First-principles data

Crystal, Space group, Case, Method, Remark, Result
Sc4InN5, "I4/m, #87", -, rev-vdW-DF2, -, hole conductivity effective mass (directional harmonic mean) 0.447 mₑ
CaCO3, "Pnma, #62", -, DFT-PBE, doubtful, hole conductivity effective mass (directional harmonic mean) 2.867 mₑ
CrMoO6, "Pm, #6", -, r2SCAN+rVV10, doubtful, hole conductivity effective mass (directional harmonic mean) 2.260 mₑ
Ba2GeSe2S2, P21/m, -, DFT-PBEsol, doubtful, hole conductivity effective mass (directional harmonic mean) 0.347 mₑ
Ge2SnSi3N8, "Pm, #6", -, GLLB-SC, doubtful, hole conductivity effective mass (directional harmonic mean) 2.847 mₑ
Ba3CaZr4O12, "P-42m, #111", -, DFT-PBEsol, doubtful, hole conductivity effective mass (directional harmonic mean) 3.678 mₑ
Ge2TeSe, "R3m, #160", -, DFT-PBEsol, doubtful, hole conductivity effective mass (directional harmonic mean) 0.098 mₑ
InS, P63/mmc, "sheet, 1 layer", r2SCAN+D3(BJ), -, hole conductivity effective mass (directional harmonic mean) 4.129 mₑ
AuBr, "P42/ncm, #138", -, rev-vdW-DF2, doubtful, hole conductivity effective mass (directional harmonic mean) 0.706 mₑ
2H-MoTe2, -, "two-dimensional structure, 2-layer slab", DFT-PBE, doubtful, hole conductivity effective mass (directional harmonic mean) 7.516 mₑ
RbO, "Immm, #71", -, DFT-PBEsol, -, hole conductivity effective mass (directional harmonic mean) 2.470 mₑ; frequency of the highest optical mode at Γ in the computed cell 842.2 cm-1
SnGeS4, "I41/a, #88", "two-dimensional structure, 3-layer slab", DFT (LDA), doubtful, hole conductivity effective mass (directional harmonic mean) 0.811 mₑ
GeHf2O6, "C222, #21", -, DFT-PBEsol, doubtful, hole conductivity effective mass (directional harmonic mean) 2.748 mₑ
InGaS2, "R3m, #160", "two-dimensional structure, 2-layer slab", PBE+D3(BJ), -, hole conductivity effective mass (directional harmonic mean) 3.791 mₑ
Ag3Br2I, "I4/mmm, #139", -, DFT-PBEsol, -, hole conductivity effective mass (directional harmonic mean) 0.377 mₑ; G_VRH 11.98 GPa; Hill-averaged Young's modulus 33.29 GPa; C11 63.58 GPa; C12 46.08 GPa
BaSrZrSnO6, "Pmmm, #47", -, DFT (r2SCAN), doubtful, hole conductivity effective mass (directional harmonic mean) 1.195 mₑ
YGaScInN4, "Pmm2, #25", -, SCAN, doubtful, hole conductivity effective mass (directional harmonic mean) 0.650 mₑ
CdAl2S4, "C2, #5", -, DFT (r2SCAN), doubtful, hole conductivity effective mass (directional harmonic mean) 2.055 mₑ
SrGeMoO6, "P312, #149", -, DFT-PBE, -, hole conductivity effective mass (directional harmonic mean) 2.551 mₑ; G_VRH 38.84 GPa; Hill-averaged Young's modulus 102.7 GPa; C11 208.6 GPa; C12 113.5 GPa
Lu2TaNbO8, "P2, #3", -, DFT-PBEsol, -, hole conductivity effective mass (directional harmonic mean) 1.719 mₑ; ΔE_mix vs. P2/c LuTaO4 and P2/c LuNbO4 0.283 meV per atom
Cs3Mg3Br5Cl4, "P-1, #2", -, DFT-PBEsol, -, hole conductivity effective mass (directional harmonic mean) 1.214 mₑ; ΔE_mix vs. R-3m CsMgCl3 and R-3m CsMgBr3 3.439 meV per atom
BiSbSe2Te, "R3m, #160", "two-dimensional structure, number of layers: 1", r2SCAN+rVV10, -, hole conductivity effective mass (directional harmonic mean) 0.480 mₑ
beta-GaS, -, "two-dimensional structure, 3-layer slab", PBE+D3(BJ), -, hole conductivity effective mass (directional harmonic mean) 5.169 mₑ
Sc2PdPtSb2, "P-4m2, #115", -, PW91, doubtful: the gap is so narrow that the bands may be inverted, hole conductivity effective mass (directional harmonic mean) 0.256 mₑ